Simulation summary

formula; case; method; remark; Ni 2p3/2 CLS relative to the substrate component [eV]
bare NiSi(010), in the setting Pnma, whose b is the shortest axis; "surface Ni atom (bonded to 5 Si, and to Ga of the adsorbate; 0.1 Å below the adsorbate-free surface's top heavy atom) beside reacted GaEt3 (split into C2H5Ga (on Ni) and 2 × C2H5 (on Si)), coverage 0.89 per nm²"; PBEsol ΔSCF on r2SCAN+rVV10 geometries; "its lab check passed, but had no case like this; the thin slab distorts; the surface is metastable, as it has a lower form; other products may be lower"; -0.46